Computed values

Within LAK on r2SCAN geometries, α-Ga₂O₃:H (R-3c) with H_O on 2.08% of O sites, 1.3×10²¹ cm⁻³ (regularly spaced neutral dopants, constrained to the pristine r2SCAN cell, no SO coupling) (remark: not checked against measurements) is found to have a rigid-band E_F − E_CBM of the pure host at equal electron concentration of 1.258 eV and a rigid-band density of states at the Fermi level of the undoped host at the same electron concentration of 2e+21 per eV per cm³.

F-43m ZnSe containing 3.4×10²⁰ cm⁻³ of I_Se defects (1.56% of Se sites) (regularly spaced neutral dopants, constrained to the pristine r2SCAN cell, no SO coupling) was studied in r²SCAN (remark: not checked against measurements), where its Fermi level position above the CBM (pristine host, same electron density, compensating jellium) equals 0.878 eV.

F-43m BAs containing 5.7×10²⁰ cm⁻³ of Si_B defects (1.56% of B sites) (regularly spaced neutral dopants, constrained to the pristine r2SCAN cell, no SO coupling) was studied in TASK on r2SCAN geometries (remark: not checked against measurements), where its Fermi level position above the CBM (pristine host, same electron density, compensating jellium) equals 0.205 eV.

MgZnO₂ (Pmc2₁) with Al replacing 3.12% of the Zn atoms, a dopant density of 6.6×10²⁰ cm⁻³ (periodically doped ordered alloy, neutral impurities, r2SCAN cell parameters from before doping, excluding SOC) was studied in LAK on r2SCAN geometries (remark: not checked against measurements), where its Fermi level relative to the conduction band minimum equals 0.737 eV.

AlP (F-43m) with 6.25% of the Al atoms replaced by Sn (1.5×10²¹ cm⁻³) (regularly spaced neutral dopants, constrained to the pristine r2SCAN cell, no SO coupling) was studied in TASK on r2SCAN geometries (remark: not checked against measurements), where its Fermi level position above the CBM (pristine host, same electron density, compensating jellium) equals 0.567 eV.

MgZnO2 (Pmc21) with Cl on 3.12% of the O sites (1.3×10²¹ cm⁻³) (ordered alloy, periodic array of neutral dopants, site beside 2 Mg and 2 Zn, at the undoped r2SCAN lattice, site symmetry m, no spin-orbit coupling) was studied in LAK on r2SCAN geometries (remark: not checked against measurements; another form is close in energy, and other methods may prefer it), where its Fermi level position above the CBM (pristine host, same electron density, compensating jellium) equals 1.086 eV.

Within LAK on r2SCAN geometries, InAlP2 (P-4m2) with Si on 12.5% of the Al sites (1.4×10²¹ cm⁻³) (ordered alloy, periodic array of neutral dopants, at the undoped r2SCAN lattice, no spin-orbit coupling) (remark: not checked against measurements; the Fermi level is uncertain; the sampled k-points may miss some valleys) is found to have a Fermi level relative to the conduction band minimum of 0.268 eV.

Within r²SCAN, MgZnO₂ (Pmc2₁) with 6.25% Al substitution for Zn (1.3×10²¹ cm⁻³) (periodically doped ordered alloy, neutral impurities, r2SCAN cell parameters from before doping, excluding SOC) (remark: not checked against measurements) is found to have a rigid-band E_F − E_CBM of the pure host at equal electron concentration of 1.096 eV and a rigid-band density of states at the Fermi level of the undoped host at the same electron concentration of 2.3e+21 per eV per cm³.

F-43m BAs containing 5.7×10²⁰ cm⁻³ of Sn_B defects (1.56% of B sites) (regularly spaced neutral dopants, constrained to the pristine r2SCAN cell, no SO coupling) was studied in TASK on r2SCAN geometries (remark: not checked against measurements), where its rigid-band E_F − E_CBM of the pure host at equal electron concentration equals 0.205 eV and its rigid-band density of states at the Fermi level of the undoped host at the same electron concentration equals 4.4e+21 per eV per cm³.

F-43m InSb containing 4.5×10²⁰ cm⁻³ of S_Sb defects (3.12% of Sb sites) (ordered neutral dopants, r2SCAN+rVV10 lattice parameters of the pristine host, spin-orbit coupling neglected) was studied in TASK on r2SCAN geometries (remark: not checked against measurements), where its rigid-band E_F − E_CBM of the pure host at equal electron concentration equals 0.994 eV and its rigid-band density of states at the Fermi level of the undoped host at the same electron concentration equals 2.8e+21 per eV per cm³.

Zn₂SnO₄ (P₄₁₂₂):Ga_Zn 12.5%, 3.1×10²¹ cm⁻³ (neutral dopants periodically arranged on sites of symmetry 2 with 6-fold oxygen coordination, undoped lattice constants from r2SCAN, SOC omitted) was studied in TASK on r2SCAN geometries (remark: not checked against measurements; another form is close in energy, and other methods may prefer it), where its rigid-band E_F − E_CBM of the pure host at equal electron concentration equals 1.801 eV and its rigid-band density of states at the Fermi level of the undoped host at the same electron concentration equals 3.8e+21 per eV per cm³.

InN (P63mc) with Ge on 2.78% of the In sites (8.9×10²⁰ cm⁻³) (periodic array of neutral dopants, at the undoped r2SCAN lattice, no spin-orbit coupling) was studied in TASK on r2SCAN geometries (remark: not checked against measurements), where its rigid-band E_F − E_CBM of the pure host at equal electron concentration equals 1.530 eV and its rigid-band density of states at the Fermi level of the undoped host at the same electron concentration equals 1.5e+21 per eV per cm³.